DFT results

crystal  symmetry  theory  volume per atom [Å3/atom]
Fe3Pb2Ge  P-6m2  PET-OMat-S (machine-learned potential)  18
Hf3Pt2PdZnIn2  Amm2  DFT-PBEsol  18
Ti3CoRu2Si3  Amm2  SG4  14
AuRbK<sub>3</sub>Br<sub>2</sub>Cl  Pm, No. 6  DFT-r2SCAN  36
Ca<sub>2</sub>OPo  P4/nmm, No. 129  DFT-r2SCAN  24
Sb2S2Te  R-3m  rev-vdW-DF2  27
K4CdP2  R-3m  SCAN+rVV10  35
VP<sub>4</sub>  C2/c, No. 15  DFT-r2SCAN  16